Simulation summary

Hf0.5Zr0.5O2 in the tetragonal P42/nmc phase with 6.25% yttrium and 6.25% phosphorus substitution on the cation sublattice, stress-free, one quasi-random Hf14Zr14Y2P2O64 cell by LDA (remark: not checked against measurements; the tetragonal cell is distorted, and is tetragonal only on average) → mean electronic dielectric constant 5.13